Simulation summary

When ordered Mg0.375Zn0.625 (Cmmm) is calculated with r²SCAN, the unscreened plasma energy of free electrons is 8.41 eV, the least unscreened plasma energy over polarisations is 8.12 eV, the lowest plasmon is 11.95 eV, the plasmonic quality −ε1/ε2 at 633 nm is 1.8, the sunlight absorbed by an opaque piece is 12 % and the daylight through a 10 nm film is 15 %.
We ran HSE on TiH2Cl3 (P6_3/mmc) and found that its calculated least direct gap is 2.53 eV.